DFT-r2SCAN run on oxygen vacancy (V_O) in the vicinity of the Al2SiO5/GaN(0001) interface, 5.0 Å into the amorphous Al2SiO5 from interface 1, the Ga face, (0001), of GaN against Al2SiO5, total charge 0, reaction: the O vacancy + H2 → 2 H on its cations (remark: one path at one site in one model; may include a change elsewhere in the stack; not checked against measurements) finished: ΔE_IS vs. neutral site + H2(g) = 0.06 eV, transition-state energy relative to the isolated neutral site and gas-phase H2 = 1.78 eV, energy of the final state with respect to the neutral site plus free H2 = -0.59 eV
r2SCAN with HSE06 band edges run on rutile SnO2 in P42/mnm, As on O's site (remark: an unsure finite-size correction; the host's gap may be too narrow; this method missed its lab check) finished: (+5/+3) charge transition level above the VBM = 1.87 eV
rev-vdW-DF2//r2SCAN+rVV10 run on α-cristobalite SiO2(101) with 4.9 single Si-OH groups per nm², etch step (*CH2)SiF2(CH3) + HF(g) + H2O(g) → *CH3 + H2O(g) + SiF3(CH3)(g) (HF breaking the last Si-C back bond, with H2O as the proton's relay), surface area of 1.63 nm² per cell (remark: r2SCAN+rVV10 missed its lab check on barriers) finished: intrinsic barrier from the adsorbed state = 1.97 eV, transition-state energy relative to the separated reactants = 0.74 eV, energy barrier of the back reaction from the adsorbed products = 2.80 eV
r2SCAN+rVV10//rev-vdW-DF2 run on reaction Mo(CH2CHCH2)Cp(CO)2* + O* → Mo(CH2CHCH2)Cp(CO)* + CO2* on Mo(321) precovered with 10.8 O per nm², in-plane cell area 1.67 nm² (remark: the same calculation in rev-vdW-DF2 missed its lab check on clean surfaces' barriers; an adsorbed state may be short-lived; it may split as it lands; the barrier may be far too high, as the path may not begin at the reactant's lowest pose; the layer rearranges into a higher form than its reference, and a lower one may exist; only an estimate, as no saddle converged) finished: activation energy E_a (reference: reactants adsorbed separately) = 2.50 eV
r2SCAN+rVV10 run on rock salt ZnO with Li on 8.33% of the cation sites and compensating vacancies on 4.17% of the O sites, stress-free, one quasi-random Zn44Li4O46 cell (remark: not checked against measurements) finished: lattice constant a = 4.246 Å
optB86b-vdW on r2SCAN geometries run on gold in Fm-3m, no. 225, bismuth diffusion via vacancies, on the Au sublattice, in a pair with one Au vacancy (remark: the same calculation in r2SCAN missed its lab check on differences between solutes) finished: intrinsic diffusion activation energy (equilibrium vacancies) = 0.93 eV, extrinsic diffusion activation energy (fixed vacancy concentration) = 0.32 eV
PBEsol on r2SCAN geometries run on Ti2CN in I41/amd, no. 141, substitutional beryllium on the titanium site (BeTi), ordered phase of the alloy (remark: not checked against measurements) finished: Be impurity formation energy, referenced to bulk Be and bulk Ti = 3.79 eV
HSE06-D3(BJ)//r2SCAN+rVV10 run on hydroxylated monoclinic HfO2(-111) with 2.3×10¹⁴ cm⁻² terminal and 2.3×10¹⁴ cm⁻² bridging OH groups, reaction O-H* + Cu(acac)2 → O-Cu(acac)* + Hacac (first ligand exchange), A = 1.31 nm² per surface cell (remark: not checked against measurements) finished: adsorption energy before reaction (negative if bound) = -2.60 eV, E(separated products) − E(separated reactants) = -0.57 eV, E_rxn at the most stable site found (separated products vs. separated reactants) = -0.87 eV, reaction energy from separated reactants to adsorbed products, before desorption = -1.50 eV, desorption energy of the gaseous product = 0.93 eV
ωB97X-D3(BJ) run on gaseous InCl2(hmds), name: (bis(trimethylsilyl)amido)dichloroindium finished: Hirshfeld charge of the indium atom = 0.63 e, Hirshfeld net atomic charge on each chlorine = -0.26 e, Hirshfeld group charge of the hmds ligand = -0.11 e
PBEsol (partly with r2SCAN force constants) + T-matrix and Boltzmann transport run on gallium phosphide, carbon interstitial (C_i), q = +1, 1 unpaired spin, defect density 1e20 cm⁻³, without phonon-carrier scattering (remark: the same calculation in r2SCAN missed its lab check on dopants that give free carriers; the defect's scattering is probably a little low; leaves out scattering by the defect's spin or reorientation; from a small supercell, whose images affect the defect strongly) finished: relative reduction in κ_ph (300 K) = 67 %, defect-induced thermal resistivity at 300 K = 21 m K/kW
r2SCAN+rVV10 run on free-standing (100) nanosheet of β-Ga2O3 (C2/m) containing 6 layers of cations, indexed on a 12.2 × 3.0 × 5.8 Å cell, 2×1 cell, bare, doped with 2 N for O and 1 O vacancy per 35 Å² cell, dopants in the middle layers (remark: not checked against measurements; the k-mesh can miss a band edge) finished: ionization potential (IP) at the face with the higher vacuum level = 6.77 eV, surface ionization potential on the side where the vacuum level lies lower = 5.51 eV, higher-vacuum-level-side electron affinity = 5.60 eV, electron affinity of the surface with the lower vacuum level = 4.34 eV, calculated E_gap (counting any surface states) = 1.18 eV
DD-PBE0 on HSE06 geometries run on gallium nitride, substitutional lithium on the gallium site neighboring the hydrogen interstitial (Li_Ga–H_i), charge +1, spin 1, about Cs symmetry, nucleus: Ga with 4 N at 1.93 to 1.95 Å, 1.95 Å from the atom with the most spin, mean of 2 alike, the higher in isotropic coupling's size of 2 such (remark: the isotropic part lacks core polarization) finished: Fermi contact term for ⁶⁹Ga = -54.7 MHz, Ga-69 dipolar hyperfine constant A_dip (A∥ = A_iso + 2A_dip) = 1.29 MHz